DFT results

compound & symmetry & system & method & result \\
\hline
ordered HfGe0.5Si0.5O4 & I-4, No. 82 & +3% equibiaxial strain in (110), other strain components zero & PBE & mean in-plane stress, positive in tension 12.53 GPa \\
Br3In & - & free-standing 2D crystal & r2SCAN & electron affinity 4.12 eV \\